{"formula": "bare TiN(100) against amorphous SiO2 terminated by 4.1 OH per nm²", "case": "initial uptake of tricarbonyl(trimethylenemethane)ruthenium after the inhibitor N,N-dimethylaniline (100 Pa; a layer with a one-molecule gap in each cell wherever it stays), precursor partial pressure 10 Pa", "xc": "transition-state theory on rev-vdW-DF2//r2SCAN+rVV10 (no better than guessing on published processes)", "remark": "this method missed its lab check on sticking probabilities; first steps on ideal surfaces, not a film's selectivity; one patch of a glass that a learned potential made; the limits are for a further step that takes 1 s or no time; the reference surface relaxed to a lower form; the slab has a lower form; this approach missed its lab check on selectivity", "lower-bound estimate of the decadic logarithm of the uptake-rate ratio of TiN(100) to SiO2 at 150 °C": 2.6, "lower-bound estimate of the decadic logarithm of the uptake-rate ratio of TiN(100) to SiO2 at 250 °C": -0.4, "lower-bound estimate of the decadic logarithm of the uptake-rate ratio of TiN(100) to SiO2 at 350 °C": -2.2, "log10(r_TiN(100)/r_SiO2) upper bound (150 °C)": 7.3, "log10(r_TiN(100)/r_SiO2) upper bound (250 °C)": 7.9, "log10(r_TiN(100)/r_SiO2) upper bound (350 °C)": 8.5}